Simulation summary

crystal; symmetry; theory; result
distorted-rutile niobium dioxide; I4_1/a, No. 88; r²SCAN; "hole mass (in the ab plane) 13 m_e; hole mass (along c) 3.2 m_e"
MgCu2In2; P-3m1; r²SCAN; "colour CIELAB (L*) 84; colour CIELAB (a*) -3; colour CIELAB (b*) -6; colour CIELAB (C*) 6"
Cs2AgBaCl5; Cmc2_1, No. 36; r2SCAN + SOC; "valence spin splitting 23 meV; valence spin splitting coefficient α 0.31 eV Å; conduction spin splitting 0.00 meV"
Ba8Bi3Sb2; Cmmm, No. 65; r2SCAN+rVV10; "field gradient Vzz (Sb) -4.85 ×10²¹ V/m²; field gradient's asymmetry (Sb) 0.32; quadrupole coupling size (Sb) 63.7 MHz; highest NQR line (Sb) 18.7 MHz"